Calculated properties

| compound | symmetry | theory | result |
|---|---|---|---|
| tetragonal ThV2Si2C | P4/mmm, tetragonal | r2SCAN meta-GGA | resistivity times mean free path along worst axis 43.2 ×10⁻¹⁶ Ω m² |
| trigonal Ti10Ga6C | P-31m, trigonal | r2SCAN meta-GGA | electrons per atom (filled shells, C 2p) 3.4; band centre from the Fermi level (filled shells, C 2p) -3.39 eV |
| rhombohedral La3Y5Se8 | R-3m, rhombohedral | r2SCAN+rVV10 | mean Bader charge (La) 1.46 e; mean Bader charge (Y) 1.71 e; mean Bader charge (Se) -1.62 e |
| triclinic C5H7I3N2 | P-1, triclinic | HSE06 hybrid DFT | computed band gap 2.34 eV |